Computed values

Calculations on Hg4ZnBr10 (R-3m) with HSE06 yield a theoretical bandgap of 2.76 eV.